r²SCAN, from the Fermi surface gives Al4Pd6Sr [P-6m2, #187] an average unscreened plasma frequency of 3.86 eV.

r²SCAN, from the Fermi surface gives Al3Ti [I4/mmm, #139] an average unscreened plasma frequency of 3.34 eV.

r²SCAN, from the Fermi surface gives Ir2Ti [I41/amd, #141] an average unscreened plasma frequency of 4.63 eV.

r²SCAN, from the Fermi surface gives Al2Ga2Co3 [R-3m, #166] an average unscreened plasma frequency of 3.09 eV.

r²SCAN, from the Fermi surface gives Al6Fe [Cmcm, #63] an average unscreened plasma frequency of 3.23 eV.

r²SCAN, from the Fermi surface gives Al2Mn3Ge [Cmmm, #65] an average unscreened plasma frequency of 3.70 eV.

r²SCAN, from the Fermi surface predicts that AlCuNi [P3m1, #156] has an average unscreened plasma frequency of 6.82 eV.

r²SCAN, from the Fermi surface gives PtTi2N [Cmcm, #63] an average unscreened plasma frequency of 3.65 eV.

r²SCAN, from the Fermi surface gives Al4Ni15V [R-3m, #166] an average unscreened plasma frequency of 2.51 eV.

r²SCAN, from the Fermi surface predicts that CuRh6Ti5 [Immm, #71] has an average unscreened plasma frequency of 3.36 eV.

r²SCAN, from the Fermi surface gives MnFeGa [P63/mmc] an average unscreened plasma frequency of 4.97 eV.

r²SCAN, from the Fermi surface predicts that Ir2Ru [P-3m1, #164] has an average unscreened plasma frequency of 9.53 eV.

r²SCAN, from the Fermi surface predicts that Sn4Zr3Sb2 [C2, #5] has an average unscreened plasma frequency of 3.67 eV.

r²SCAN, from the Fermi surface predicts that SnAl4Cu15 [P4/mmm, #123] has an average unscreened plasma frequency of 7.52 eV.

r²SCAN, from the Fermi surface gives Al7AgBa2 [P4mm, #99] an average unscreened plasma frequency of 3.75 eV.

r²SCAN, from the Fermi surface gives AlLa [Cmcm, #63] an average unscreened plasma frequency of 2.52 eV.

r²SCAN, from the Fermi surface gives Ni2ZrY [P21/m, #11] an average unscreened plasma frequency of 3.18 eV.

r²SCAN, from the Fermi surface predicts that Al5Cu7Mg [Imm2, #44] has an average unscreened plasma frequency of 4.08 eV.

r²SCAN, from the Fermi surface predicts that Al9Ni2Ba [P6/mmm, #191] has an average unscreened plasma frequency of 3.97 eV.

r²SCAN, from the Fermi surface gives τ-AlMn an average unscreened plasma frequency of 4.14 eV.

r²SCAN, from the Fermi surface gives Rh3LaSi2 [Imma, #74] an average unscreened plasma frequency of 2.64 eV.

r²SCAN, from the Fermi surface predicts that AlCo4Fe [P3m1, #156] has an average unscreened plasma frequency of 6.21 eV.

r²SCAN, from the Fermi surface gives Al5Co2 [P63/mmc, #194] an average unscreened plasma frequency of 2.26 eV.

r²SCAN, from the Fermi surface predicts that Al9Ni3Er [R32, #155] has an average unscreened plasma frequency of 3.35 eV.

r²SCAN, from the Fermi surface gives SnCuLa [P63/mmc, #194] an average unscreened plasma frequency of 2.02 eV.

r²SCAN, from the Fermi surface predicts that cubic Laves phase Ir2La has an average unscreened plasma frequency of 2.51 eV.

r²SCAN, from the Fermi surface predicts that Ni2LaSi [R-3m, #166] has an average unscreened plasma frequency of 4.94 eV.

r²SCAN, from the Fermi surface predicts that PdAl3 [P21/m] has an average unscreened plasma frequency of 5.37 eV.

r²SCAN, from the Fermi surface gives fcc Ir [Fm-3m] an average unscreened plasma frequency of 10.85 eV.

r²SCAN, from the Fermi surface predicts that Heusler Co2MnSi [Fm-3m] has an average unscreened plasma frequency of 4.86 eV.

r²SCAN, from the Fermi surface gives Al5Mn2 [P63/mmc, #194] an average unscreened plasma frequency of 1.97 eV.

r²SCAN, from the Fermi surface predicts that GaCo6Mn5 [Cmmm, #65] has an average unscreened plasma frequency of 2.84 eV.